Formula  Symmetry  Case  Theory  Remark  Result
MnGeP2  I-42d, No. 122  temperature: 300, mass of: P, mass: 14.0  Boltzmann equation in r2SCAN, with P's mass set to 14  without scattering by spins  phonon thermal conductivity along the b axis at T = 300 K from r²SCAN Boltzmann transport calculations with the mass of one atomic species modified 18.04 W m⁻¹ K⁻¹; c-axis lattice thermal conductivity at 300 K from the Boltzmann transport equation in r2SCAN with the atomic mass of one element altered 19.57 W m⁻¹ K⁻¹
Sr6Ca2YO9  P-31m, No. 162  -  r2SCAN+rVV10  -  magnetic moment 0.0 μ_B/atom
K8Ba4Y4Se11SI3Br  Pm, No. 6  -  r2SCAN  -  volume per atom 34 Å3/atom
MgGeP2  I-42d  -  HSE06  -  magnetic moment 0.0 μ_B/atom